- Ti2Si3C5 (R3m), P_Si center (site 2 of 3), P doping level: 11.1%: PBE (remark: doubtful) computed width of the largest electronic gap close to EF 0.945 eV